Calculated properties

| Compound | Space group | System | Functional | Share of the lattice thermal conductivity that is tunnelling between modes at 300 K by the Boltzmann equation in r2SCAN, with one element's mass changed [%] | Share of the heat-carrying phonons' scattering that is by four-phonon collisions at 300 K by the Boltzmann equation in r2SCAN, with one element's mass changed [%] | Free path beyond which half of the heat is carried at 300 K by the Boltzmann equation in r2SCAN, with one element's mass changed [nm] | Lattice thermal conductivity along a at 300 K by the Boltzmann equation in r2SCAN, with one element's mass changed [W/(m K)] | Lattice thermal conductivity along b at 300 K by the Boltzmann equation in r2SCAN, with one element's mass changed [W/(m K)] | Lattice thermal conductivity along c at 300 K by the Boltzmann equation in r2SCAN, with one element's mass changed [W/(m K)] |
|---|---|---|---|---|---|---|---|---|---|
| ordered Mg₀.₅Zn₀.₅S | P-4m2 | temperature: 300, grain: 20, mass of: Zn, mass: 24.3 | Boltzmann equation in r²SCAN+rVV10, with Zn's mass set to 24.3 | 0.31 | 13.3 | 82.4 | 35.43 | 35.43 | 31.23 |